Crystal; Case; Theory; Remark; Result
Ru(0001), with a full layer of H in fcc hollows; reaction MoOCl4 → MoOCl3* + Cl*, 1.01 nm² cell; RPBE//r2SCAN+rVV10; "r2SCAN+rVV10 missed its lab check on barriers; crowded by its periodic images; the adsorbed molecule is an ion; the saddle may be that of another motion"; activation energy Ea referenced to the adsorbed state 0.56 eV
methylated amorphous SiO2 (a model of SiOCH), with 2.8 Si-CH3 and 1.4 OH per nm², carrying the product of O-H* + CoCp2 → O-Co(C5H5)* + CpH; reaction Co(C5H5)* + H2 → CoH(C5H5)* + H* (with that H on an atom that held the fragment), slab cell with a surface area of 1.45 nm²; ωB97M-V//r2SCAN+rVV10; "not checked against measurements; a spin crossing wasn't calculated; one patch of a glass that a learned potential made; the precursor's own reaction is doubtful; the slab may have a lower form"; "activation energy Ea referenced to the adsorbed state 0.80 eV; transition-state energy referenced to the reactants at infinite separation 1.01 eV"
amorphous HfO2 with 6.7×10¹⁴ OH/cm²; reaction O-H* + CoCp(CO)2 → O-Co(CO)2* + CpH (CoCp(CO)2 = dicarbonyl(cyclopentadienyl)cobalt), slab cell with a surface area of 1.19 nm²; rev-vdW-DF2//r2SCAN+rVV10; "r2SCAN+rVV10 missed its lab check on barriers; one patch of a glass that a learned potential made; other bonds change too; the saddle may be that of another motion"; "activation energy Ea referenced to the adsorbed state 1.82 eV; transition-state energy referenced to the reactants at infinite separation 1.03 eV"
hydroxylated hexagonal La2O3(0001), with 10.0 OH per nm²; "reaction O-H* + Ru(EtCp)2 → O-Ru(EtCp)* + EtCpH (Ru(EtCp)2 = bis(ethylcyclopentadienyl)ruthenium) at a full inhibitor layer of butanethiol (bound by BuSH + OH* → C4H9S* + H2O; 5.8 per nm²), 1.20 nm² cell"; rev-vdW-DF2//r2SCAN+rVV10; "not checked against measurements; crowded by its periodic images; from a constrained structure, not a true saddle; the slab has a lower form; the surface has many forms, and lower ones may exist"; activation energy Ea referenced to the adsorbed state 12.77 eV
distorted bare cubic TaN(100) surface; reaction butanal → C4H7O* + H* (by C-H scission, with the H going to the surface's N), slab cell with a surface area of 1.54 nm²; RPBE//r2SCAN+rVV10; "r2SCAN+rVV10 missed its lab check on barriers; a bond of the adsorbed molecule is much longer than in the gas; its electronic state is in doubt; the ideal slab's distortion is peculiar to this cell"; activation energy Ea referenced to the adsorbed state 1.43 eV
(0001)-oriented 4H-SiC whose topmost Si atoms each carry one OH; reaction O-H* + Ru(dmbd)(CO)3 → O-Ru(CO)3(dmbd·H)* (Ru(dmbd)(CO)3 = tricarbonyl(2,3-dimethylbutadiene)ruthenium), slab cell with a surface area of 0.98 nm²; rev-vdW-DF2//r2SCAN+rVV10; "r2SCAN+rVV10 missed its lab check on barriers; on the hexagonally stacked one of this polytype's two terraces"; "activation energy Ea referenced to the adsorbed state 2.13 eV; transition-state energy referenced to the reactants at infinite separation 1.63 eV"
Si0.5Ge0.5(100) with Si–Ge dimers each carrying OH on the Si and H on the Ge, the OH alternating sides along the row; "reaction Ge-H* + MoCl5 → Ge-MoCl4* + HCl at a full inhibitor layer of (dimethylamino)trimethylsilane (bound by SiMe3(NMe2) + H* → SiC3H9* + C2H7N; 3.3 per nm²), less one molecule per cell,, slab cell with a surface area of 1.22 nm²"; HSE06-D3(BJ)//r2SCAN+rVV10; "not checked against measurements; an electron may have moved between the precursor and the surface; from a constrained structure, not a true saddle; its electronic state is in doubt; one random arrangement of the alloy"; activation energy Ea referenced to the adsorbed state 1.60 eV
pristine NiAl(110); "reaction BuSH → SBu* + H* (by S-H scission; BuSH = butanethiol), slab cell with a surface area of 0.92 nm²"; rev-vdW-DF2//r2SCAN+rVV10; "r2SCAN+rVV10 missed its lab check on barriers; an unconfirmed saddle"; "activation energy Ea referenced to the adsorbed state 0.24 eV; transition-state energy referenced to the reactants at infinite separation -0.58 eV"
H/O/TiN(111) with a full O layer on the next-layer N sites and an H:O ratio of 1:3, H sitting on O; reaction O-H* + WCl5 → O-WCl4* + HCl, slab cell with a surface area of 0.93 nm²; rev-vdW-DF2//r2SCAN+rVV10; "r2SCAN+rVV10 missed its lab check on barriers; a lower path may exist; crowded by its periodic images; includes a surface proton's move; other bonds change too; the adsorbed molecule is an ion"; activation energy Ea referenced to the adsorbed state 1.16 eV
m-ZrO2(-111), hydroxylated with 4.5 μ2-OH per nm², bearing the product of O-H* + MoOF4 → O-MoOF3* + HF; reaction MoOF3* + H2 → MoHOF2* + HF, slab cell with a surface area of 1.33 nm²; optB88-vdW//r2SCAN+rVV10; "not checked against measurements; includes a rearrangement of the surface; the saddle may be that of another motion"; activation energy Ea referenced to the adsorbed state 1.30 eV
amorphous TiO2 with 4.1 OH per square nanometre, following O-H* + MoOCl4 → O-MoOCl3* + HCl; reaction MoOCl3* + H2 → MoHCl3(OH)*, slab cell with a surface area of 1.46 nm²; rev-vdW-DF2//r2SCAN+rVV10; "not checked against measurements; one patch of a glass that a learned potential made"; "activation energy Ea referenced to the adsorbed state 1.71 eV; transition-state energy referenced to the reactants at infinite separation 1.65 eV; reaction energy before product desorption, relative to the separated reactants 0.65 eV"
amorphous WO3 with 4.1 OH per nm² (a model of tungsten's native oxide); "reaction C5H13O2Si* + H* → C3H8 + C2H6O2Si* at a full inhibitor layer of trimethoxy(propyl)silane (bound by Si(nPr)(OMe)3 + H* → SiC5H13O2* + CH4O; 2.0 per nm²), 1.46 nm² cell"; ωB97M-V//r2SCAN+rVV10; "r2SCAN+rVV10 missed its lab check on layers' densities and losses; a higher saddle may lie on the way; a lower path may exist; one patch of a glass that a learned potential made"; activation energy (E_act) 2.32 eV